{"compound": "Ti₅V₂", "space_group": "R3̄m", "method": "r2SCAN", "volume [Å³ per atom]": 16.2}